Simulation summary

Hg3ZnSTe3 in R3m, #160 was studied in hybrid DFT (HSE06), where its calculated bandgap equals 0.00 eV. Pd3PtAg2S6 in P-3m1, #164 (at 8 gigapascals) was studied in hybrid DFT (HSE06), where its cell volume per atom equals 17.0 Å³ per atom. Na2Al2P2S in C2/m was studied in PET-OMat-S (machine-learned potential), where its bulk modulus equals 34 GPa. Within DFT (PBEsol), CdZn2SeS2 in Cc, #9 is found to have a cell volume per atom of 21.9 Å³ per atom.